Computed values

We ran r²SCAN on Li replacing Ga at a mixed edge–screw threading dislocation with an a+c Burgers vector in gallium nitride (P6$_3$mc) (Burgers vector 1/3⟨11-23⟩, line along [0001], glide plane (1-100), lowest core structure found, one defect per 10.4 Å of line) and found that its distance between Li and its closest neighboring atom at the core, charge 0 is 1.90 Å, its net atomic charge of Li at the dislocation core from Löwdin population analysis, charge state 0 is 0.82 e, its core-centre distance of the minimum-energy site, charge 0 is 4.0 Å and its ΔV/V (Voronoi) of its most favorable site in the clean core (q = 0) is 8.5 %.